According to r²SCAN+rVV10, a neutral Sb atom on As's site in clean GaAs(111)A-2×2 (1.66 nm² cell) has a Bader charge of the Sb atom (in the second atomic layer (a fourfold site)) of -0.48 e, a Bader charge of the Sb atom (in the second atomic layer (a threefold site)) of -0.18 e, a Bader charge of the Sb atom (in the fourth atomic layer) of -0.44 e and a Bader charge of the Sb atom (in the sixth atomic layer) of -0.41 e.